Simulation summary

We ran PBEsol + transition-state theory with r2SCAN vibrations on Al5W [P6322] (stoichiometric crystal) (remark: the same calculation in r2SCAN missed its lab check on diffusion in compounds; a lower path may exist) and found that its in-plane (basal) diffusion activation energy Q of Al at 300 °C (net atomic transport, not tracer) is 2.00 eV, its common logarithm of the basal-plane net-transport diffusivity (not the tracer value) of aluminum in cm²/s at 100 °C is -28.4, its common logarithm of the basal-plane net-transport diffusivity (not the tracer value) of aluminum in cm²/s at 300 °C is -19.0 and its common logarithm of the basal-plane net-transport diffusivity (not the tracer value) of aluminum in cm²/s at 400 °C is -16.3.
When Al3Y [P63/mmc, No. 194] (0.2 at.% excess Al) is calculated with r2SCAN + transition-state theory with r2SCAN vibrations (remark: this method missed its lab check on diffusion in compounds; a lower path may exist), the in-plane (basal) diffusion activation energy Q of Al at 300 °C (net atomic transport, not tracer) is 3.07 eV, the common logarithm of the basal-plane net-transport diffusivity (not the tracer value) of aluminum in cm²/s at 100 °C is -41.3, the common logarithm of the basal-plane net-transport diffusivity (not the tracer value) of aluminum in cm²/s at 300 °C is -26.8, the common logarithm of the basal-plane net-transport diffusivity (not the tracer value) of aluminum in cm²/s at 400 °C is -22.8, the pre-exponential factor of the net-transport (non-tracer) diffusion coefficient of Al in the basal plane is 2 cm²/s and the ΔV* for Al diffusion ⊥ c (net transport, not tracer) is 0.33 atomic volumes.
We ran RPBE + transition-state theory with r2SCAN vibrations on Al8Mo3 [C2/m, No. 12] (0.2 at.% excess Al, cell with β = 101°) (remark: the same calculation in r2SCAN missed its lab check on diffusion in compounds; a lower path may exist) and found that its diffusion activation energy Q of Al along [010] for net transport, not tracer diffusion, at 300 °C is 3.11 eV, its log10 of the mass-transport (non-tracer) diffusion coefficient of Al along the b axis in cm²/s at 100 °C is -42.2, its log10 of the mass-transport (non-tracer) diffusion coefficient of Al along the b axis in cm²/s at 300 °C is -27.5 and its log10 of the mass-transport (non-tracer) diffusion coefficient of Al along the b axis in cm²/s at 400 °C is -23.5.